Simulation summary

Sc$_7$Pt$_2$S$_2$ (space group C2/m, #12), elements: metals / DFT-r2SCAN (remark: another defect is cheaper) / energy of the cheapest swap of two unlike atoms 2.95 eV
Pa2AuAl3 (space group P63/mmc) / DFT-r2SCAN / energy of the cheapest swap of two unlike atoms 0.60 eV
ordered CuIn$_{0.5}$Ga$_{0.5}$Te$_2$ (space group I$\bar{4}$, #82) / r²SCAN+rVV10 / energy of the cheapest swap of two unlike atoms 0.01 eV
Sc$_7$Hg$_2$Te$_2$ (space group Imm2, #44), elements: metals / DFT-r2SCAN / energy of the cheapest swap of two unlike atoms 0.77 eV
HfBeBi (space group Cmcm, #63) / r²SCAN+rVV10 / energy of the cheapest swap of two unlike atoms 3.78 eV
ScSn$_2$ (space group I4$_1$/amd, #141) / DFT-r2SCAN / energy of the cheapest swap of two unlike atoms 2.17 eV
B2 TiFe / DFT-r2SCAN / energy of the cheapest swap of two unlike atoms 2.27 eV
B2 ScIr (space group Pm-3m) / DFT-r2SCAN / energy of the cheapest swap of two unlike atoms 4.75 eV
GaAl$_2$N$_3$ (space group Cmc2$_1$, #36), elements: metals / DFT-r2SCAN / energy of the cheapest swap of two unlike atoms 0.04 eV
γ-pentaniobium trisilicide / DFT-r2SCAN / energy of the cheapest swap of two unlike atoms 3.53 eV
Pr$_2$BeSb$_4$ (space group P$\bar{4}$m2, #115), elements: metals / DFT-r2SCAN / energy of the cheapest swap of two unlike atoms 2.57 eV
ScCu (space group Pnma, #62) / DFT-r2SCAN / energy of the cheapest swap of two unlike atoms 1.41 eV
SrAu2Zn4 (space group P42/mnm) / DFT-r2SCAN / energy of the cheapest swap of two unlike atoms 0.47 eV
Mg2HgTe3 (space group Cc) / DFT-r2SCAN / energy of the cheapest swap of two unlike atoms -0.02 eV
YRuSi (space group Pnma, #62) / DFT-r2SCAN / energy of the cheapest swap of two unlike atoms 2.61 eV
Y$_4$Cu$_3$Bi$_8$ (space group P$\bar{4}$m2, #115) / r²SCAN+rVV10 (remark: another defect is cheaper) / energy of the cheapest swap of two unlike atoms 2.19 eV
NaLi2Bi (space group Fm-3m) / r²SCAN+rVV10 / energy of the cheapest swap of two unlike atoms 0.39 eV
AgCd2InS4 (space group Pmn21), elements: metals / r²SCAN+rVV10 / energy of the cheapest swap of two unlike atoms 0.27 eV
YNiAl (space group P$\bar{6}$2m, #189) / DFT-r2SCAN / energy of the cheapest swap of two unlike atoms 1.27 eV
HfNiSb (space group Pnma, #62) / DFT-r2SCAN / energy of the cheapest swap of two unlike atoms 2.40 eV
Hf$_2$NbMn$_8$Al (space group P3m1, #156), elements: metals / DFT-r2SCAN / energy of the cheapest swap of two unlike atoms 0.01 eV
SrAu$_3$Si$_2$ (space group Cmcm, #63), elements: metals / r²SCAN+rVV10 / energy of the cheapest swap of two unlike atoms 0.60 eV
MnPt$_7$Ge$_2$ (space group I4/mmm, #139) / DFT-r2SCAN / energy of the cheapest swap of two unlike atoms 1.14 eV
InSb-IV (space group Cmcm) / r²SCAN+rVV10 / energy of the cheapest swap of two unlike atoms 0.43 eV
Sc$_2$GeSe (space group R$\bar{3}$m, #166) / r²SCAN+rVV10 (remark: another defect is cheaper) / energy of the cheapest swap of two unlike atoms 7.02 eV
NaCuTiS3 (space group Pnma) / DFT-r2SCAN (remark: another defect is cheaper) / energy of the cheapest swap of two unlike atoms 1.36 eV
Cu$_2$CdSiSe$_3$S (space group Cm, #8) / DFT-r2SCAN / energy of the cheapest swap of two unlike atoms 0.38 eV
Nb5Ge3 (space group I4/mcm) / DFT-r2SCAN / energy of the cheapest swap of two unlike atoms 3.65 eV
ScNi$_{12}$Sn$_3$ (space group P4/mmm, #123) / DFT-r2SCAN / energy of the cheapest swap of two unlike atoms 0.10 eV
V2Mn4Al3 (space group P-3m1) / DFT-r2SCAN / energy of the cheapest swap of two unlike atoms 0.15 eV
Bi$_4$As$_3$S (space group Pm, #6) / r²SCAN+rVV10 / energy of the cheapest swap of two unlike atoms 0.68 eV
Ta$_2$FeAl$_3$ (space group P6$_3$/mmc, #194) / DFT-r2SCAN / energy of the cheapest swap of two unlike atoms 0.10 eV